Calculated properties

Ag3Al5 (space group Pmm2)
functional: EAM (force field)
G_VRH: 28.67 GPa
Hill-averaged Young's modulus: 78.69 GPa
VRH Poisson's ratio: 0.372
speed of sound (longitudinal, polycrystalline): 4.968 km/s
polycrystalline shear wave velocity: 2.242 km/s
Debye temperature (elastic): 294.6 K

Al5GaP6 (space group C222)
functional: PET-OMAD-S (machine-learned potential)
G_VRH: 43.15 GPa
Hill-averaged Young's modulus: 110.1 GPa
VRH Poisson's ratio: 0.276
estimated Vickers hardness (empirical correlation): 6.515 GPa
speed of sound (longitudinal, polycrystalline): 7.262 km/s
polycrystalline shear wave velocity: 4.037 km/s

Ga7As6Sb (space group I-4m2)
functional: PET-MAD-S 1.6+D3(BJ) (machine-learned potential)
G_VRH: 39.59 GPa
Hill-averaged Young's modulus: 98.22 GPa
stiffness matrix element C11: 122.5 GPa
stiffness matrix element C12: 21.78 GPa
stiffness matrix element C13: 44.93 GPa
stiffness matrix element C33: 99.40 GPa

Co4CuSc5 (space group P4/mmm)
functional: PET-OMat-S (machine-learned potential)
G_VRH: 49.62 GPa
Hill-averaged Young's modulus: 128.8 GPa
stiffness matrix element C11: 173.7 GPa
stiffness matrix element C12: 71.53 GPa
stiffness matrix element C13: 73.00 GPa
stiffness matrix element C33: 173.4 GPa

Al2In2N5Sc (space group R3m)
functional: MACE-MPA-0 (machine-learned potential)
G_VRH: 59.01 GPa
Hill-averaged Young's modulus: 154.9 GPa
stiffness matrix element C11: 232.6 GPa
stiffness matrix element C12: 90.16 GPa
stiffness matrix element C13: 83.09 GPa
stiffness matrix element C33: 264.0 GPa

HfLu2MgO6 (space group R-3)
functional: r2SCAN
G_VRH: 77.29 GPa
Hill-averaged Young's modulus: 193.1 GPa
stiffness matrix element C11: 349.6 GPa
stiffness matrix element C12: 129.5 GPa
stiffness matrix element C13: 47.94 GPa

Au2HgS2Se2Si (space group C2)
functional: PBEsol
G_VRH: 9.46 GPa
Hill-averaged Young's modulus: 24.19 GPa
VRH Poisson's ratio: 0.278
speed of sound (longitudinal, polycrystalline): 2.037 km/s
polycrystalline shear wave velocity: 1.129 km/s

Ga2GeMgN4 (space group I-4)
functional: PET-MAD-S 1.6 (machine-learned potential)
G_VRH: 104.8 GPa
Hill-averaged Young's modulus: 262.1 GPa
stiffness matrix element C11: 252.8 GPa
stiffness matrix element C12: 135.8 GPa
stiffness matrix element C13: 134.1 GPa
stiffness matrix element C33: 262.5 GPa